First-principles data

| crystal | space group | case | method | remark | result |
|---|---|---|---|---|---|
| tetragonal GaNi<sub>2</sub>Si<sub>3</sub> | P-4m2, No. 115 | hydrogen interstitial defect (H<sub>i</sub>) | DFT-r2SCAN | in a cell of 12 atoms | binding energy of one added H atom -1.40 eV; volume that one added H atom takes up 4.5 Å³ |
| orthorhombic Ga<sub>2</sub>Ir<sub>2</sub>Ge | Pbcn, No. 60 | hydrogen interstitial defect (H<sub>i</sub>) | DFT-r2SCAN | - | binding energy of one added H atom -0.52 eV; volume that one added H atom takes up 3.1 Å³; change of the cell's net moment with one H atom added 0.00 μB |
| 6H-GaAs | P6<sub>3</sub>mc, No. 186 | hydrogen interstitial defect (H<sub>i</sub>) | DFT-r2SCAN | - | binding energy of one added H atom -1.92 eV; volume that one added H atom takes up 5.6 Å³; change of the cell's net moment with one H atom added 0.00 μB |
| cubic TaTi<sub>3</sub>N<sub>4</sub> | Pm-3m, No. 221 | hydrogen interstitial defect (H<sub>i</sub>) | DFT-r2SCAN | - | binding energy of one added H atom -2.12 eV; volume that one added H atom takes up 4.4 Å³; change of the cell's net moment with one H atom added 0.00 μB |
| monoclinic Mo<sub>7</sub>HfN<sub>12</sub> | Cm, No. 8 | hydrogen interstitial defect (H<sub>i</sub>) | DFT-r2SCAN | in a cell of 20 atoms | binding energy of one added H atom 1.24 eV; volume that one added H atom takes up 1.2 Å³ |
| orthorhombic GaNi<sub>3</sub>Si<sub>5</sub> | Imm2, No. 44 | hydrogen interstitial defect (H<sub>i</sub>) | DFT-r2SCAN | - | binding energy of one added H atom -1.56 eV; volume that one added H atom takes up 4.7 Å³; change of the cell's net moment with one H atom added 0.00 μB |
| monoclinic KTe<sub>4</sub> | P2<sub>1</sub>/c, No. 14 | hydrogen interstitial defect (H<sub>i</sub>) | r²SCAN+rVV10 | - | binding energy of one added H atom -0.97 eV; volume that one added H atom takes up 7.7 Å³ |
| NaMgSb | F-43m | interstitial H | r²SCAN+rVV10 | - | binding energy of one added H atom -1.21 eV; volume that one added H atom takes up 12.4 Å³; change of the cell's net moment with one H atom added 1 μB |
| Mo3ReSi8 | Pm | interstitial H | DFT-r2SCAN | - | binding energy of one added H atom -1.36 eV; volume that one added H atom takes up 3.5 Å³; change of the cell's net moment with one H atom added 0.00 μB |
| tetragonal TaZrC<sub>2</sub> | I4<sub>1</sub>/amd, No. 141 | hydrogen interstitial defect (H<sub>i</sub>) | DFT-r2SCAN | - | binding energy of one added H atom -1.50 eV; volume that one added H atom takes up 3.1 Å³; change of the cell's net moment with one H atom added 0.00 μB |
| hexagonal Pm<sub>2</sub>O<sub>3</sub> | - | hydrogen interstitial defect (H<sub>i</sub>) | DFT-r2SCAN | 4f moments left out | binding energy of one added H atom -2.26 eV; volume that one added H atom takes up 1.0 Å³; change of the cell's net moment with one H atom added 1 μB |
| LiMnP3O9 | P212121 | interstitial H | DFT-r2SCAN | - | binding energy of one added H atom -2.29 eV; volume that one added H atom takes up 0.4 Å³; change of the cell's net moment with one H atom added 1 μB |